Computed values

SrMgF4 (space group Cmc21) by DFT-PBE -> frequency of the lowest Γ-point optical mode (negative values denote imaginary frequencies) 56.50 cm⁻¹, ε∞ (isotropic average) 2.149, orientationally averaged refractive index in the long-wavelength limit 1.466
La2PdZn (space group P4/mmm) by PET-OMat-S (machine-learned potential) -> frequency of the lowest Γ-point optical mode (negative values denote imaginary frequencies) 52.30 cm⁻¹